Formula; Symmetry; Method; VRH shear modulus G [GPa]; VRH-averaged elastic modulus E [GPa]; ν_VRH; Polycrystalline longitudinal sound velocity [km s⁻¹]; Transverse elastic wave velocity in the polycrystal [km s⁻¹]; θD from the mean sound velocity [K]
CoPt3Ni4; C2/m; SevenNet-l3i5 (machine-learned potential); 72.37; 197.6; 0.365; 4.921; 2.268; 323.8